{"compound": "TiN/HfO2/SiO2 structure (t_HfO2 = 2.75 nm, t_SiO2 = 0.4 nm) whose cap, oxygen, contact and second planes respectively contain 2 Sc, 3 vacant site(s), 4 vacant site(s) and 1 O", "method": "Our DFT code (PBE)", "gate-source threshold voltage [V]": 0.474, "log10 of the gate leakage current density [A/cm²]": -7.49, "channel charge Q_ch/q [10¹²/cm²]": 3.54, "effective work function [eV]": 4.68, "work of separation [J m⁻²]": 7.14}
{"compound": "TiC/HfO2 (1.8 nm)/SiO2 (0.7 nm) gate stack with 1 Al in the cap plane, 2 N in the oxygen plane and 4 Al in the contact plane", "method": "VASP (PBE)", "gate-source threshold voltage [V]": 0.0921, "channel charge Q_ch/q [10¹²/cm²]": 9.52, "effective work function [eV]": 4.30}